When a layer of SiH adsorbed on the molybdenum/silicon-terminated (110) face of tetragonal-phase MoSi2 (lateral cell area: 1.25 nm²) is calculated with rev-vdW-DF2 (remark: not checked against measurements; at best metastable in rev-vdW-DF2), the mean formation energy per adsorbate (11.2 per nm², against SiH4(g) and H2(g)) is -0.57 eV.

We ran HSE06 (partly with r2SCAN force constants) + T-matrix and Boltzmann transport on germanium at the gallium position (GeGa) in 3C-GaP (charge state +1, free-carrier scattering neglected, defect concentration 1 × 10²⁰ cm⁻³) (remark: the same calculation in r2SCAN missed its lab check on dopants that give free carriers; the defect's scattering is probably a little low) and found that its mean phonon-defect scattering rate (0.5 THz) is 0.00051 ns⁻¹, its mean phonon-defect scattering rate (1 THz) is 0.0082 ns⁻¹, its mean phonon-defect scattering rate (1.5 THz) is 0.045 ns⁻¹, its mean phonon-defect scattering rate (2 THz) is 0.23 ns⁻¹ and its mean phonon-defect scattering rate (3 THz) is 6.0 ns⁻¹.

We ran scalar-relativistic r2SCAN on a free pair of neutral mercury atoms (putative electronic ground state) and found that its energy of the next electron configuration found above the lowest (0.5 Å apart) is 0.80 eV, its energy of the next electron configuration found above the lowest (0.6 Å apart) is 0.05 eV, its energy of the next electron configuration found above the lowest (0.7 Å apart) is 0.93 eV, its energy of the next electron configuration found above the lowest (0.8 Å apart) is 0.97 eV, its energy of the next electron configuration found above the lowest (1.1 Å apart) is 0.83 eV and its energy of the next electron configuration found above the lowest (1.4 Å apart) is 0.03 eV.

We ran B2GP-PLYP-D3(BJ)//ωB97X-D3(BJ) on the gas-phase dissociative electron attachment e⁻ + GaHEt2 → GaHEt + C2H5⁻ (remark: not checked against measurements) and found that its thermochemical threshold energy at 0 K is 3.29 eV.

We ran r²SCAN on the 11 O atoms (those within 4 Å of the defect) at an O vacancy (charge +2; the missing O was bonded to 2 In and 1 Ga; nearest metals In at 2.5 Å, In at 2.6 Å, Ga at 2.6 Å, Ga at 3.2 Å and Zn at 3.2 Å) in InGaZnO4 quenched into the amorphous state at 3 K ps⁻¹ (remark: not checked against measurements; a learned potential made the glass; without the cell's charged background, about 0.2 eV higher per unit of positive charge) and found that its mean initial-state O 1s binding-energy shift (relative to the same atoms without the defect) is 0.09 eV.

We ran r²SCAN on an O atom (bonded to 2 In and 1 Zn; to 3 In and 1 Zn without the defect; 2.60 Å from the defect) at an O vacancy holding one H (charge +1; as H on metal; the missing O was bonded to 2 In and 1 Ga; nearest metals Ga at 1.8 Å, In at 2.2 Å, In at 2.4 Å, Ga at 3.4 Å and Zn at 3.5 Å) in a-InGaZnO (In:Ga:Zn = 3:1:2) (remark: not checked against measurements; a learned potential made the glass; without the cell's charged background, about 0.2 eV higher per unit of positive charge; with the core hole its sign may differ) and found that its initial-state O 1s binding-energy shift (relative to its element's mean in the defect-free film) is -0.78 eV and its initial-state O 1s binding-energy shift (relative to the same atom without the defect) is -0.07 eV.

We ran ωB97M-V/SMD//B3LYP-D4 on the second transition state for cleavage of the Ti–O bond in the TiO2 cluster model Ti(OH)3-OTi(OH)3 by H2PO4⁻ in water (3 further explicit waters, etchant at 1 mol/L, a path on which the metal first binds the new group; at this point: Ti-O forms) and found that its Ti-O Wiberg bond order (bond to the leaving group) is 0.92, its intrinsic atomic orbital charge on the central Ti is 1.48 e, its intrinsic atomic orbital charge on the leaving O is -0.73 e and its Ti-O Wiberg bond order (forming bond) is 0.05.

We ran transition-state theory on HSE06-D3(BJ)//r2SCAN+rVV10 on the reaction O-H* + Ru(tmm)(CO)3 → O-Ru(CO)3(tmm·H)* (Ru(tmm)(CO)3 = tricarbonyl(trimethylenemethane)ruthenium) at a full inhibitor layer of butyltrihydroxysilane (bound by Si(nBu)(OH)3 + H* → SiC4H11O2* + H2O; 2.8 per nm²), less one molecule per cell, on amorphous SiO2 with 4.1 OH per nm² (1.45 nm² cell, gas at 10 Pa) (remark: not checked against measurements; one patch of a glass that a learned potential made; the slab has a lower form; with estimated vibrations) and found that its Arrhenius activation energy of the reaction from the adsorbed state (250 °C) is 0.90 eV, its log10 of the rate constant of the reaction from the adsorbed state in s⁻¹ (250 °C) is 3.3, its log10 of the reverse rate constant in s⁻¹ (250 °C) is 5.8 and its log10 of the forward rate per site in s⁻¹, ignoring the reverse reaction (250 °C) is -4.8.

When polar orthorhombic HfO2 (space group 29) with cation-site Mg at 6.25% and compensating O vacancies on 3.12% of the O sublattice ((111) film, biaxial strain ε = 0%, one quasi-random cation arrangement in a Hf30Mg2O62 cell) is calculated with HSE06 on r2SCAN+rVV10 geometries (remark: not checked against measurements), the calculated band gap (counting any defect levels) is 5.45 eV.

We ran HSE06-D3(BJ)//r2SCAN+rVV10 on the reaction [CH2O3S]H* + RuO4 → [CH2O3S]ORuO2(OH)* at a full inhibitor layer of methanesulfonic acid (bound by MeSO3H + NH2* → CH3SO3* + NH3; 3.4 per nm²), less one molecule per cell, on NH2/NH-terminated amorphous Si3N4 (4.3 NH2/nm², 4.3 NH/nm²) (slab cell with a surface area of 1.16 nm²) (remark: not checked against measurements; an unconfirmed saddle; its edge-sharing tetrahedra may be unusually reactive; one patch of a glass that a learned potential made; the slab has a lower form) and found that its transition-state energy (relative to the separated reactants) is 0.57 eV and its activation barrier (from the adsorbed state) is 1.24 eV.

We ran LAK on r2SCAN geometries on a Zn atom (bonded to 4 O; 2.11 Å from the defect) at an O vacancy (charge 0; the missing O was bonded to 2 In and 2 Zn; nearest metals In at 1.6 Å, Zn at 1.8 Å, Zn at 2.1 Å, In at 2.3 Å and Ga at 3.7 Å) in a-InGaZnO (In:Ga:Zn = 5:1:6) (remark: such values missed their lab check; a learned potential made the glass) and found that its quadrupole coupling C_Q of ⁶⁷Zn is -7.1 MHz.

When sodium at the gallium position (NaGa) in β-Ga2O3 (4i lattice site, nearest-neighbour shell of 6 O atoms, mean separation 1.99 Å) is calculated with HSE, the distance from the Na atom to its nearest neighbour, O (charge +3) is 2.17 Å, the displacement of the Na atom from the lattice site (charge +3) is 0.95 Å, the distance from the Na atom to its nearest neighbour, O (charge +1) is 2.14 Å, the displacement of the Na atom from the lattice site (charge +1) is 0.17 Å, the distance from the Na atom to its nearest neighbour, O (charge -1) is 2.11 Å and the displacement of the Na atom from the lattice site (charge -1) is 0.06 Å.

We ran transition-state theory on rev-vdW-DF2//r2SCAN+rVV10 on tetrakis(dimethylamido)hafnium adsorbed on a full inhibitor layer of (dimethylamino)trimethylsilane (bound by SiMe3(NMe2) → SiC5H14N* + ½ H2; 2.0 per nm²) on clean (110) surface of molybdenum (surface cell area 1.54 nm², p = 10 Pa) (remark: not checked against measurements; with estimated vibrations) and found that its log10 of the equilibrium fractional coverage by the intact molecule, ignoring reactions (250 °C) is -11.3.

We ran r2SCAN + a Boltzmann size-effect model on Cu2CaSi2 (I4/mmm, no. 139) (orientation-averaged, single crystal, diffuse surface scattering (p = 0)) (remark: not checked against measurements; its bulk resistivity comes from a calculation that missed its lab check) and found that its thin-film resistivity at 295 K (5 nm thick) is 20.0 μΩ cm, its thin-film resistivity at 295 K (10 nm thick) is 14.6 μΩ cm, its thin-film resistivity at 295 K (20 nm thick) is 11.6 μΩ cm and its thin-film resistivity at 295 K (50 nm thick) is 9.69 μΩ cm.

We ran RPBE//rev-vdW-DF2 on loss of the CH2C(CH)CH2 ligand from adsorbed Ru(CH2C(CH)CH2)(CO)3, giving Ru(CO)3* + CH2C(CH)CH2*, on Ru(10-15) (remark: the barrier may be too low, as DFT didn't follow the whole path) and found that its activation barrier from the adsorbed reactant is 0.58 eV.

We ran collision theory for hard spheres 5 Å across on the insertion GeCl4(g) + SiH2(g) → GeCl3SiH2Cl(g) (remark: not checked against measurements; no saddle was found, and the real rate may be far lower; may be far slower at low pressure) and found that its log10 of an upper bound on the rate constant in cm³ molecule⁻¹ s⁻¹ (100 °C, high-pressure limit) is -9.4, its log10 of an upper bound on the rate constant in cm³ molecule⁻¹ s⁻¹ (200 °C, high-pressure limit) is -9.3, its log10 of an upper bound on the rate constant in cm³ molecule⁻¹ s⁻¹ (300 °C, high-pressure limit) is -9.3 and its log10 of an upper bound on the rate constant in cm³ molecule⁻¹ s⁻¹ (400 °C, high-pressure limit) is -9.2.